DFT results

r2SCAN+rVV10 predicts that a surface O atom (bonded to 2 Hf, and to Si of the adsorbate; 2.3 Å below the adsorbate-free surface's top heavy atom) beside reacted SiCl4 (split into Cl3Si (on O) and Cl (on Hf)) on amorphous HfO2 with 6.7 F per nm² (coverage 0.84 per nm²) (remark: one small patch, and a learned potential made the glass; the surface is metastable, as it has a lower form; other products may be lower) has a distance from O to its nearest bonded Hf neighbour of 2.23 Å, a d_max(O–Hf) of 2.36 Å and an O–Si bond length to the adsorbate of 1.64 Å.